Simulation summary

Formula	Symmetry	System	Functional	Result
diamond cubic Si	Fd-3m	As on Si's site next to interstitial O, charge +1, Cs symmetry, local vibrational mode: the highest of 2, an asymmetric Si-O-Si stretch	HSE06 at r2SCAN's lattice	harmonic wavenumber (64-site cell, one k-point) 1148 cm-1
quartz (SiO2)	No. 154	N_O–H_i, charge +1, C1 symmetry, local vibrational mode: the only one, mainly a stretch of N-H	HSE06 at r2SCAN's lattice	harmonic wavenumber 3352 cm-1